Zn3Al2S6 (#146) / G0W0 with the Wannier-Mott model (from r2SCAN) (remark: with the binding by the Wannier-Mott model) / theoretical optical gap by G0W0 and the Bethe-Salpeter equation 4.08 eV / energy of the lowest direct exciton by G0W0 and the Bethe-Salpeter equation 4.08 eV
Y2WO6 (#19) / G0W0@r2SCAN, before the exciton / theoretical band gap by G0W0, before the exciton 5.28 eV